{"compound": "NbAu4", "space_group": "I4/mmm, No. 139", "system": "(101) surface plane, slab thickness = 8.6 Å", "method": "r²SCAN", "density of states within about 0.2 eV of the Fermi level [states/eV per atom]": 0.487}
{"compound": "HfTaCN", "space_group": "P3m1, No. 156", "system": "(11-20) surface plane, slab thickness = 6.2 Å", "method": "HSE06", "calculated band gap [eV]": 0.00}